interstitial O2 in low-density a-InGaZnO4 (5.24 g/cm³) by DD-PBE0 (remark: a learned potential made the glass; not checked against measurements, and a related check on crystals missed) -> standard deviation over sites beside voids of the effective correlation energy U 0.49 eV
interstitial O2 molecule in amorphous In-Ga-Zn oxide (In:Ga:Zn = 3:1:1) by HISS (remark: a learned potential made the glass; not checked against measurements, and a related check on crystals missed) -> standard deviation over sites beside voids of the effective correlation energy U 0.39 eV